First-principles data

With DFT (r2SCAN), we obtain for monoclinic nickel silver tin antimonide (Ni3AgSn2Sb) (space group Cm) a density of states within about 0.2 eV of the Fermi level of 0.428 states/eV per atom.
Calculations on Al_In in wolframite-type InVO4 (1 in 4) with hybrid DFT (HSE06) yield a calculated widest gap near the Fermi level of 3.053 eV and a calculated gap between filled and empty levels of 3.053 eV.